Computed values

formula & system & functional & result \\
\hline
neutral complex [Cu(C$_2$H$_2$O$_2$S)(H$_2$O)$_3$] in water & square pyramidal, doublet, ligand bound by 1 carboxyl O and 1 thiol S; ligand, in any protonation state: thioglycolate & B3LYP-D4/C-PCM with 12 explicit outer waters & avg. d(Cu–O_carboxyl) 1.957 Å; mean bond length from Cu to the ligand's thiol S 2.295 Å; ⟨r(Cu–OH2)⟩ 2.166 Å; number of H-bonds donated by the solute to the outer waters 5; number of hydrogen bonds donated to the solute by outer-shell water molecules 7 \\
[Cu(C$_2$H$_3$O$_2$)(OH)]⁻ in aqueous solution & linear, singlet, ligand bound by 1 carboxyl O; ligand, in any protonation state: acetate & B3LYP-D4/C-PCM with 12 explicit outer waters & avg. d(Cu–O_carboxyl) 1.890 Å; mean bond length ⟨Cu–OH⟩ 1.856 Å; number of H-bonds donated by the solute to the outer waters 1; number of hydrogen bonds donated to the solute by outer-shell water molecules 6 \\